RPBE ΔSCF on r2SCAN+rVV10 geometries run on bare Co(0001) slab, C atom (in C6H5S; bonded to H and 2 C, and to Co of the surface; C-C 1.43 to 1.44 Å, C-surface Co 2.32 Å; one of 2 alike) of reacted PhSH (split into C6H5S (on Co) and H (on Co)), coverage 1.19 per nm² (remark: not checked against measurements; other products may be lower) finished: core-level C 1s binding-energy shift (relative to C bonded to H and 2 C in gaseous PhSH, 1.39 and 1.40 Å from its heavy neighbours, after adding the adsorbate-free surface's work function) = -0.76 eV
PBEsol ΔSCF on r2SCAN+rVV10 geometries run on α-cristobalite SiO2(101) with 4.9 Q³ silanols/nm², C atom (in C4H10Ga; bonded to 3 H and C; one of 2 alike) of the adsorbed product of the step O-H* + GaEt3 → O-GaEt2* + C2H6, coverage 0.61 per nm² (remark: not checked against measurements; the product may have lower forms) finished: ΔEB(C 1s) relative to C bound to 3 H and C in the free Ga(C2H5)3 molecule = -0.51 eV